DFT results

PBEsol gives FePt3Pd12 in P4/mmm (at 2.5 GPa) a lattice parameter a of 3.852 angstrom, a c lattice constant of 15.43 angstrom, a density of 13.91 g/cm^3, a nearest-neighbor distance averaged over all atoms of 2.703 angstrom, a minimum first-shell distance around Pd of 2.669 angstrom and a longest Pd–X distance (X = first-shell neighbor) of 2.770 angstrom.
r2SCAN gives NiAs-type TiS a lattice parameter a of 3.268 angstrom, a c lattice constant of 6.415 angstrom, a density of 4.475 g/cm^3 and a nearest-neighbor distance averaged over all atoms of 2.476 angstrom. In the lab, it shows a = 3.3 Å (hP4) and a density of 4.46 g/cm³ (hexagonal, theoretical density).
PBEsol gives In3Ga5P6As2 in R3m a lattice parameter a of 3.996 angstrom, a c lattice constant of 78.78 angstrom, a density of 4.705 g/cm^3 and a nearest-neighbor distance averaged over all atoms of 2.425 angstrom.
HSE06 gives Ca4H6BrCl in C2/m a lattice parameter a of 15.07 angstrom, a cell parameter along the b axis of 3.879 angstrom, a c lattice constant of 6.731 angstrom, a density of 2.657 g/cm^3, a nearest-neighbor distance averaged over all atoms of 2.415 angstrom and a β (conventional cell) of 116.5 °.